Calculated properties

When the reaction Mo(MeCp)(CO)2(NO) → Mo(MeCp)(CO)(NO)* + CO (Mo(MeCp)(CO)2(NO) = dicarbonyl(methylcyclopentadienyl)(nitrosyl)molybdenum) at a full inhibitor layer of bis(dimethylamino)dimethylsilane (bound by SiMe2(NMe2)2 + H* → SiC4H12N* + C2H7N; 2.1 per nm²), less one molecule per cell, on amorphous SiO2 with 4.1 OH per nm² (1.45 nm² cell, gas at 10 Pa) is calculated with transition-state theory on rev-vdW-DF2//r²SCAN+rVV10 (remark: not checked against measurements; one patch of a glass that a learned potential made; the reference layer relaxed to a lower form; the slab has a lower form; with estimated vibrations), the log10 k$_{fwd}$ (k$_{fwd}$ in s⁻¹, adsorbed reactant) at 250 °C is -8.1.
We ran transition-state theory on HSE06-D3(BJ)//r²SCAN+rVV10 on the reaction RuCp2 → Ru(C5H5)* + C5H5* (RuCp2 = bis(cyclopentadienyl)ruthenium) on OH-terminated monoclinic HfO$_2$($\bar{1}$11) (2.3 terminal and 2.3 bridging OH nm⁻²) (1.31 nm² cell, gas at 10 Pa) (remark: r2SCAN+rVV10 missed its lab check on sticking probabilities; the adsorbed and transition states count from slightly different forms of the surface; with estimated vibrations) and found that its log10 k$_{fwd}$ (k$_{fwd}$ in s⁻¹, adsorbed reactant) at 250 °C is -6.7.
We ran transition-state theory on rev-vdW-DF2//r²SCAN+rVV10 on the reaction Si-H* + Hf(NEtMe)4 → Si-NEtMe* + HfH(NEtMe)3 (Hf(NEtMe)4 = tetrakis(ethylmethylamido)hafnium) on H/Si(110) (1 H on each first-layer Si) (1.25 nm² cell, gas at 10 Pa) (remark: this method missed its lab check on sticking probabilities; crowded by its periodic images; from a constrained structure, not a true saddle; with estimated vibrations) and found that its log10 k$_{fwd}$ (k$_{fwd}$ in s⁻¹, adsorbed reactant) at 250 °C is -1.8.
We ran transition-state theory on rev-vdW-DF2//r²SCAN+rVV10 on the reaction Hf(NMe2)4 → C8H23HfN4* + H* (by C-H scission; Hf(NMe2)4 = tetrakis(dimethylamido)hafnium) at a full inhibitor layer of aniline (bound by aniline → C6H6N* + H*; 4.5 per nm²) on bare (001) face of TiSi$_2$ in the C54 structure (Strukturbericht notation) (1.57 nm² cell, gas at 10 Pa) (remark: not checked against measurements; a higher saddle may lie on the way; the inhibitors move aside, over an unknown barrier; the slab has a lower form; with estimated vibrations) and found that its log10 k$_{fwd}$ (k$_{fwd}$ in s⁻¹, adsorbed reactant) at 250 °C is -18.1, its common logarithm of the rate coefficient for the reverse process (per second) at 250 °C is 3.6 and its log10 of the reactive uptake coefficient at 250 °C is -33.1.
When the reaction N-H* + Hf(OtBu)4 → N-Hf(OtBu)3* + tBuOH (Hf(OtBu)4 = tetrakis(tert-butoxo)hafnium) on amorphous Si$_2$N$_2$O slab bearing NH$_2$ (1.7 nm⁻²), OH (3.4 nm⁻²) and NH (3.4 nm⁻²) (1.18 nm² cell, gas at 10 Pa) is calculated with transition-state theory on rev-vdW-DF2//r²SCAN+rVV10 (remark: this method missed its lab check on sticking probabilities; a lower, reacted state exists; crowded by its periodic images; its edge-sharing tetrahedra may be unusually reactive; one patch of a glass that a learned potential made; the slab has a lower form; with estimated vibrations), the log10 k$_{fwd}$ (k$_{fwd}$ in s⁻¹, adsorbed reactant) at 250 °C is 7.2.
When the reaction [C5H9O2]* + Mo(CO)6 → [C5H9O2]Mo(CO)5* + CO at a full inhibitor layer of pivalic acid (bound by tBuCOOH → C5H9O2* + ½ H2; 3.9 per nm²), less one molecule per cell, on clean TiN(100) surface (1.78 nm² cell, gas at 10 Pa) is calculated with transition-state theory on rev-vdW-DF2//r²SCAN+rVV10 (remark: not checked against measurements; from a constrained structure, not a true saddle; its electronic state is in doubt; with estimated vibrations), the log10 k$_{fwd}$ (k$_{fwd}$ in s⁻¹, adsorbed reactant) at 250 °C is -35.8.
When the reaction Ru(tmm)(CO)3 → C7H5O3Ru* + H* (by C-H scission; Ru(tmm)(CO)3 = tricarbonyl(trimethylenemethane)ruthenium) at a full inhibitor layer of acetone (bound by acetone → C3H5O* + ½ H2; 4.4 per nm²), less one molecule per cell, on clean ruthenium (0001) surface (1.57 nm² cell, gas at 10 Pa) is calculated with transition-state theory on optB88-vdW//r²SCAN+rVV10 (remark: not checked against measurements; a lower path may exist; an unconfirmed saddle; the inhibitors move aside, over an unknown barrier; with estimated vibrations), the log10 k$_{fwd}$ (k$_{fwd}$ in s⁻¹, adsorbed reactant) at 250 °C is 4.4.
We ran transition-state theory on optB88-vdW//r²SCAN+rVV10 on the reaction O-H* + Mo(NMe2)4 → O-Mo(NMe2)3* + HNMe2 (Mo(NMe2)4 = tetrakis(dimethylamido)molybdenum) on model native oxide of W: a-WO$_3$, 4.1 OH nm⁻² (1.46 nm² cell, gas at 10 Pa) (remark: r2SCAN+rVV10 missed its lab check on sticking probabilities; a lower path may exist; one patch of a glass that a learned potential made) and found that its log10 k$_{fwd}$ (k$_{fwd}$ in s⁻¹, adsorbed reactant) at 250 °C is 12.5, its common logarithm of the rate coefficient for the reverse process (per second) at 250 °C is 7.2 and its log10 of the reactive uptake coefficient at 250 °C is 0.0.
We ran transition-state theory on HSE06-D3(BJ)//r²SCAN+rVV10 on the reaction Ru(tmm)(CO)3 → Ru(tmm)(CO)2* + CO (Ru(tmm)(CO)3 = tricarbonyl(trimethylenemethane)ruthenium) at a full inhibitor layer of butylphosphonic acid (bound by BuPO3H2 + OH* → PC4H10O3* + H2O; 3.4 per nm²), less one molecule per cell, on amorphous MoO$_3$ with 4.1 OH/nm² (model of the native oxide on Mo) (1.46 nm² cell, gas at 10 Pa) (remark: not checked against measurements; a structure isn't fully relaxed; from a constrained structure, not a true saddle; one patch of a glass that a learned potential made; the reference layer relaxed to a lower form; with estimated vibrations) and found that its log10 k$_{fwd}$ (k$_{fwd}$ in s⁻¹, adsorbed reactant) at 250 °C is -9.7.
We ran transition-state theory on rev-vdW-DF2//r²SCAN+rVV10 on the reaction Ru(chd)(CO)3 → Ru(CO)3* + chd* (Ru(chd)(CO)3 = tricarbonyl(1,3-cyclohexadiene)ruthenium) at a full inhibitor layer of pyridine (bound by pyridine → C5H4N* + ½ H2; 4.7 per nm²) on clean copper (111) surface (1.48 nm² cell, gas at 10 Pa) (remark: not checked against measurements; a surface atom is drawn up, over an unknown barrier; from a constrained structure, not a true saddle; with estimated vibrations) and found that its log10 k$_{fwd}$ (k$_{fwd}$ in s⁻¹, adsorbed reactant) at 250 °C is -18.7.
When the reaction AlCl3 → AlCl2* + Cl* at a full inhibitor layer of aniline (bound by aniline → C6H6N* + ½ H2; 2.6 per nm²) on clean molybdenum (110) surface (1.54 nm² cell, gas at 10 Pa) is calculated with transition-state theory on rev-vdW-DF2//r²SCAN+rVV10 (remark: not checked against measurements; the inhibitors move aside, over an unknown barrier; with estimated vibrations), the log10 k$_{fwd}$ (k$_{fwd}$ in s⁻¹, adsorbed reactant) at 250 °C is -6.8.
When the reaction N-H* + MoCp2H2 → N-MoH2(C5H5)* + CpH (MoCp2H2 = bis(cyclopentadienyl)dihydridomolybdenum) at a full inhibitor layer of acetic acid (bound by AcOH + NH2* → C2H3O2* + NH3; 4.3 per nm²) on amorphous Si$_3$N$_4$ surface with 4.3 NH$_2$ nm⁻² and 4.3 NH nm⁻² (1.16 nm² cell, gas at 10 Pa) is calculated with transition-state theory on optB88-vdW//r²SCAN+rVV10 (remark: not checked against measurements; from a constrained structure, not a true saddle; its edge-sharing tetrahedra may be unusually reactive; one patch of a glass that a learned potential made; the slab has a lower form; with estimated vibrations), the log10 k$_{fwd}$ (k$_{fwd}$ in s⁻¹, adsorbed reactant) at 250 °C is -18.7.
When the reaction O-H* + Ru(tmm)(CO)3 → O-Ru(CO)3(tmm·H)* (Ru(tmm)(CO)3 = tricarbonyl(trimethylenemethane)ruthenium) at a full inhibitor layer of (dimethylamino)trimethylsilane (bound by SiMe3(NMe2) + H* → SiC3H9* + C2H7N; 2.8 per nm²) on wurtzite CoO(0001) with 5.7 bridging OH per nm² (a model of cobalt's native oxide) (1.40 nm² cell, gas at 10 Pa) is calculated with transition-state theory on rev-vdW-DF2//r²SCAN+rVV10 (remark: not checked against measurements; from a constrained structure, not a true saddle; this method nearly closes the oxide's gap; with estimated vibrations), the log10 k$_{fwd}$ (k$_{fwd}$ in s⁻¹, adsorbed reactant) at 250 °C is -33.4.
When the reaction RuCpEt(CO)2 → Ru(C5H5)Et(CO)* + CO* (RuCpEt(CO)2 = dicarbonyl(cyclopentadienyl)(ethyl)ruthenium) on amorphous RuO$_2$ film on Ru(0001) bearing 3.8 OH/nm² (model of the native oxide on Ru) (1.57 nm² cell, gas at 10 Pa) is calculated with transition-state theory on rev-vdW-DF2//r²SCAN+rVV10 (remark: this method missed its lab check on sticking probabilities; its electronic state is in doubt; one patch of a glass that a learned potential made; with estimated vibrations), the log10 k$_{fwd}$ (k$_{fwd}$ in s⁻¹, adsorbed reactant) at 250 °C is 1.3.
When the reaction Hf(NMe2)4 → C8H23HfN4* + H* (by C-H scission; Hf(NMe2)4 = tetrakis(dimethylamido)hafnium) at a full inhibitor layer of butyltrihydroxysilane (bound by Si(nBu)(OH)3 → SiC4H11O3* + ½ H2; 5.4 per nm²) on clean tungsten (110) surface (1.48 nm² cell, gas at 10 Pa) is calculated with transition-state theory on rev-vdW-DF2//r²SCAN+rVV10 (remark: not checked against measurements; from a constrained structure, not a true saddle; includes a rearrangement of the surface; other bonds change too; the inhibitors move aside, over an unknown barrier; with estimated vibrations), the log10 k$_{fwd}$ (k$_{fwd}$ in s⁻¹, adsorbed reactant) at 250 °C is -72.9.
When the reaction O-H* + MoO2Cl2 → O-MoO2Cl* + HCl at a full inhibitor layer of octylphosphonic acid (bound by OctPO3H2 → OctPO3H2*; 4.5 per nm²) on a-Al$_2$O$_3$ (7.2 OH/nm²) (1.11 nm² cell, gas at 10 Pa) is calculated with transition-state theory on rev-vdW-DF2//r²SCAN+rVV10 (remark: not checked against measurements; an unconfirmed saddle; one patch of a glass that a learned potential made; the reference layer relaxed to a lower form; the slab has a lower form; with estimated vibrations), the log10 k$_{fwd}$ (k$_{fwd}$ in s⁻¹, adsorbed reactant) at 400 °C is -5.7.
We ran transition-state theory on rev-vdW-DF2//r²SCAN+rVV10 on the reaction O-[C5H13O2Si]* + HfCl4 → O-HfCl3* + [C5H13O2Si]Cl* at a full inhibitor layer of trimethoxy(propyl)silane (bound by Si(nPr)(OMe)3 + H* → SiC5H13O2* + CH4O; 2.0 per nm²) on a-TiO$_2$ (4.1 OH/nm²) (1.46 nm² cell, gas at 10 Pa) (remark: not checked against measurements; from a constrained structure, not a true saddle; one patch of a glass that a learned potential made; the top may be a constrained point on the way into the layer; with estimated vibrations) and found that its log10 k$_{fwd}$ (k$_{fwd}$ in s⁻¹, adsorbed reactant) at 250 °C is 4.1.
We ran transition-state theory on HSE06-D3(BJ)//r²SCAN+rVV10 on the reaction MoOF3* + H2 → MoHF3(OH)* on amorphous Ta$_2$O$_5$ at 4.7 OH per nm² with surface O-MoOF$_3$* formed via O-H* + MoOF$_4$ → O-MoOF$_3$* + HF (1.27 nm² cell, gas at 10 Pa) (remark: not checked against measurements; one patch of a glass that a learned potential made; the precursor's own reaction is doubtful; the slab has a lower form; with estimated vibrations) and found that its log10 k$_{fwd}$ (k$_{fwd}$ in s⁻¹, adsorbed reactant) at 250 °C is -12.5.
We ran transition-state theory on optB88-vdW//r²SCAN+rVV10 on the reaction MoCl5 → MoCl4* + Cl* at a full inhibitor layer of acetylacetone (enol) (bound by Hacac + OH* → C5H7O2* + H2O; 3.0 per nm²) on hydroxylated monoclinic ZrO2(-111), with 4.5 bridging OH per nm² (1.33 nm² cell, gas at 10 Pa) (remark: not checked against measurements; from a constrained structure, not a true saddle; the adsorbed precursor is ionized, so this holds only at about one per cell; the inhibitors move aside, over an unknown barrier; the top may be a constrained point on the way into the layer; with estimated vibrations) and found that its log10 k$_{fwd}$ (k$_{fwd}$ in s⁻¹, adsorbed reactant) at 400 °C is -1.1.
When the reaction O-H* + MoOCl4 → O-MoCl4(OH)* on hydroxylated rutile SnO$_2$(110), with 4.7 terminal OH and 4.7 bridging OH per nm² (1.29 nm² cell, gas at 10 Pa) is calculated with transition-state theory on rev-vdW-DF2//r²SCAN+rVV10 (remark: this method missed its lab check on sticking probabilities; a lower, reacted state exists; includes a surface proton's move; other bonds change too; sensitive to the slab's thickness; the saddle may be that of another motion; with estimated vibrations), the log10 k$_{fwd}$ (k$_{fwd}$ in s⁻¹, adsorbed reactant) at 250 °C is 5.6.
When the reaction Hf(NMe2)4 → Hf(NMe2)3* + NMe2* (Hf(NMe2)4 = tetrakis(dimethylamido)hafnium) at a full inhibitor layer of pyridine (bound by pyridine → C5H4N* + ½ H2; 4.2 per nm²) on bare Pt(111) (1.67 nm² cell, gas at 10 Pa) is calculated with transition-state theory on rev-vdW-DF2//r²SCAN+rVV10 (remark: not checked against measurements; from a constrained structure, not a true saddle; with estimated vibrations), the log10 k$_{fwd}$ (k$_{fwd}$ in s⁻¹, adsorbed reactant) at 250 °C is -25.3.
When the reaction HfCl4 → HfCl3* + Cl* at a full inhibitor layer of (dimethylamino)trimethylsilane (bound by SiMe3(NMe2) → SiC5H14N* + ½ H2; 2.0 per nm²) on clean rhodium (111) surface (0.99 nm² cell, gas at 10 Pa) is calculated with transition-state theory on rev-vdW-DF2//r²SCAN+rVV10 (remark: not checked against measurements; from a constrained structure, not a true saddle; its electronic state is in doubt; r2SCAN+rVV10's magnetism here may be an artefact; the inhibitors move aside, over an unknown barrier; the rate leaves out the wait in a deeper state, so may be far too fast; the top may be a constrained point on the way into the layer; with estimated vibrations), the log10 k$_{fwd}$ (k$_{fwd}$ in s⁻¹, adsorbed reactant) at 250 °C is 5.7.
When the reaction MoO2Cl2 → MoO2Cl* + Cl* at a full inhibitor layer of pyridine (bound by pyridine → C5H4N* + ½ H2; 5.2 per nm²) on bare cubic TaN(100), distorted (1.54 nm² cell, gas at 10 Pa) is calculated with transition-state theory on rev-vdW-DF2//r²SCAN+rVV10 (remark: not checked against measurements; the adsorbed precursor is ionized, so this holds only at about one per cell; the ideal slab's distortion is peculiar to this cell; the reference layer relaxed to a lower form; with estimated vibrations), the log10 k$_{fwd}$ (k$_{fwd}$ in s⁻¹, adsorbed reactant) at 400 °C is -12.3.